Simulation summary

trigonal tellurium (P3121), B(Te)
functional: DD-RSH-CAM
remark: this charge state isn't settled
distance from the B atom to its nearest neighbour, Te (charge -1): 2.13 Å
displacement of the B atom from the lattice site (charge -1): 1.15 Å
distance from the B atom to its nearest neighbour, Te (charge -3): 2.26 Å
displacement of the B atom from the lattice site (charge -3): 1.10 Å

alpha-antimony telluride, B(Sb)
functional: DD-RSH-CAM
distance from the B atom to its nearest neighbour, Te (charge 0): 2.18 Å
displacement of the B atom from the lattice site (charge 0): 1.28 Å